cubic PtP2(100) on top of cubic IrP3(100) by r²SCAN+rVV10 → work of separation 2.31 J/m², shortest distance across 2.20 Å, interface dipole 0.00364 eV
Ti3Pd/Al2O3 gate stack by r2SCAN meta-GGA (remark: a learned potential made the glass) → work function of the parted electrode 3.58 eV, unrelaxed work of separation 3.42 J/m²
Cmcm InPO4(112) on F-43m ZnS(110), fit 2 by r²SCAN+rVV10 with HSE06 band edges → valence offset (film less substrate) -2.28 eV, conduction offset (film less substrate) -1.16 eV
PtSSe/ZrSeS bilayer by r²SCAN+rVV10 with HSE06 band edges → electron barrier from the lower sheet into the upper 0.928 eV
rock-salt TbTe(100) on top of cubic InAs(100) by r²SCAN+rVV10 with HSE06 band edges (remark: this method failed a lab check: a barrier's change between two metals on one substrate; 4f levels left out) → electron barrier -0.714 eV, hole barrier 1.00 eV
Pm-3m YMg(100) on P4/nmm Ba2OTe(001) by r²SCAN+rVV10 with HSE06 band edges (remark: this method failed a lab check: a barrier's change between two metals on one substrate) → electron barrier -0.152 eV, hole barrier 2.57 eV
cubic ThN(100) on top of tetragonal PbTiO3(100) by r²SCAN+rVV10 (remark: this method failed a lab check: work of separation) → work of separation 2.36 J/m²
P6/mmm YbSi2(11-20) on Fm-3m TaN(100) by r²SCAN+rVV10 → work of separation 1.76 J/m², shortest distance across 2.58 Å, contact potential 1.02 eV
monolayer TiS3 on TiTe2 by r²SCAN+rVV10 with HSE06 band edges (remark: this method failed a lab check: a barrier's change between two contacts, against spectra) → electron barrier 0.415 eV, hole barrier 0.700 eV
cubic Tl2PtCl6(110) on a cubic SiGe(110) substrate by r²SCAN+rVV10 with HSE06 band edges → valence offset (film less substrate) -1.88 eV, conduction offset (film less substrate) -0.325 eV
Fm-3m Al(110) on Amm2 La4O4Se3(110), fit 2 by r²SCAN+rVV10 (remark: this method failed a lab check: work of separation) → work of separation 1.38 J/m²
cubic TiRu(110) on top of cubic NaF(100) by r²SCAN+rVV10 → shortest distance across 2.23 Å, interface dipole 2.87 eV
rutile IrO2(100) on top of cubic Si(110) by r²SCAN+rVV10 → shortest distance across 1.65 Å, interface dipole 0.905 eV
BiAlCdTe (R3m, no. 160), (11-20) face by r2SCAN meta-GGA → surface energy 0.35 J/m²
baddeleyite-type HfO2(−111) with a Re(0001) overlayer by r²SCAN+rVV10 with HSE06 band edges → electron barrier 1.98 eV
tetragonal Sn(110) on top of α-Ti3SiC2(10-12), lattice match 3 by r²SCAN+rVV10 → work of separation 1.80 J/m², shortest distance across 2.21 Å, contact potential -0.0948 eV
SnNa3 (I4/mmm, no. 139) by r2SCAN meta-GGA → volume 27.6 Å³ per atom
bcc Ta(110) on top of orthorhombic BiInO3(100) by r²SCAN+rVV10 (remark: this method failed a lab check: work of separation) → work of separation 3.94 J/m²
cubic SrS(100) on a cubic Y3Al5O12(100) substrate by r²SCAN+rVV10 with HSE06 band edges → valence offset (film less substrate) 2.24 eV, conduction offset (film less substrate) -0.590 eV
bcc K(110) on top of cubic GaP(110) by r²SCAN+rVV10 (remark: this method failed a lab check: work of separation) → work of separation 0.774 J/m²
orthorhombic CsPbBr3(010) on a cubic Si(110) substrate, lattice match 2 by r²SCAN+rVV10 with HSE06 band edges → valence offset (film less substrate) 0.293 eV, conduction offset (film less substrate) 0.844 eV
bcc Li(110) on top of orthorhombic Fe3C(110) by r²SCAN+rVV10 → work of separation 2.21 J/m², shortest distance across 2.03 Å, contact potential -1.23 eV
bcc Ta(110) on top of trigonal Se(10-10) by r²SCAN+rVV10 with HSE06 band edges (remark: this method failed a lab check: a barrier's change between two metals on one substrate) → electron barrier 1.12 eV, hole barrier 0.453 eV
Cu on GaSb(001) by r²SCAN with HSE06 band edges (remark: this method failed a lab check: a barrier's change between two contacts on one III–V crystal; this method failed a lab check: a barrier's change between two nitrides or other such compounds on Si or Ge) → electron barrier 0.373 eV, hole barrier 0.165 eV [expt.: Cu on GaSb: Schottky barrier for electrons = 0.47 eV (300 K, n-type; average where reported values spread)]